Simulation summary

amorphous Al$_{2}$O$_{3}$ with 7.2 OH per 100 Å² of surface, reaction C4H10O3P* + H* → C4H10 + HO3P* at a full inhibitor layer of butylphosphonic acid (bound by BuPO3H2 + OH* → PC4H10O3* + H2O; 5.4 per nm²), surface cell area 1.11 nm² by transition-state theory on r²SCAN+rVV10 (remark: this method missed its lab check on layers' densities and losses; a higher saddle may lie on the way; one patch of a glass that a learned potential made; other bonds change too; the loss may only thin the layer; the slab has a lower form; with estimated vibrations) -> log10(r$_{net}$ / s⁻¹) per site at 150 °C, competing reactions neglected -26.7, log10(r$_{net}$ / s⁻¹) per site at 250 °C, competing reactions neglected -19.1, log10(r$_{net}$ / s⁻¹) per site at 350 °C, competing reactions neglected -14.0, log10(r$_{net}$ / s⁻¹) per site at 450 °C, competing reactions neglected -10.2